Computed values

DFT-r2SCAN run on ordered In₀.₇₅Al₀.₂₅As (P3m1), (112̄0) slab, slab thickness = 6.3 Å finished: CBM depth below vacuum = 4.20 eV
r2SCAN+D3(BJ) run on ordered W₀.₅Mo₀.₅S₀.₅Se₁.₅ (Pm), isolated sheet, 1-layer (remark: doubtful) finished: CBM depth below vacuum = 4.10 eV